HSE06 hybrid DFT run on SnSi5 (space group Imm2), -3% uniaxial strain along [001] finished: calculated bandgap energy = 0.67 eV
HSE06 hybrid DFT run on tetragonal Ag2RhZr (space group I4/mmm, tetragonal) finished: average volume per atom = 17.0 A^3/atom